Simulation summary

## a-HfO2–crystalline TaN interface, with 2 interfacial O atoms per nm²
r2SCAN with HSE06 band edges results
remark: a learned potential made the glass; doubtful
hole barrier height: 2.936 eV

## a-HfSiO4–crystalline TiWN2 interface
r2SCAN with HSE06 band edges results
remark: a learned potential made the glass; doubtful
hole barrier height: 5.057 eV